DFT results

* CeCoP2O8 (C2/m): r²SCAN+U volume 12.4 Å³ per atom
* NdSO5H (P2_1/c): r2SCAN elastic constant (C11) 151 GPa, elastic constant (C12) 45.2 GPa, elastic constant (C13) 80.8 GPa, elastic constant (C22) 163 GPa, elastic constant (C23) 65.5 GPa, elastic constant (C33) 108 GPa
* RhMgCa2O6 (P2_1/c): HSE06 calculated least direct gap 1.35 eV
* Sr3Ni2Cu2As4 (P-3m1): HSE06 calculated band gap 0.00 eV
* IrSc6Ge2 (P-62m): r2SCAN wavelength (dip in reflectance) 400 nm, reflectance (dip in reflectance) 39 %
* InSc3Na4S8 (R-3m): HSE06 calculated band gap with spin-orbit coupling 2.24 eV
* TaIrGa (P-62m): r2SCAN electrons per atom (filled shells, Ta 5d) 3.9, band centre from the Fermi level (filled shells, Ta 5d) -3.17 eV, electrons per atom (filled shells, Ir 5d) 7.9, band centre from the Fermi level (filled shells, Ir 5d) -3.85 eV, electrons per atom (filled shells, Ga 4s) 1.1, band centre from the Fermi level (filled shells, Ga 4s) -7.99 eV
* MnTiY2Si2 (P-4m2): r2SCAN colour CIELAB (L*) 73, colour CIELAB (a*) 0.00, colour CIELAB (b*) 1, colour CIELAB (C*) 1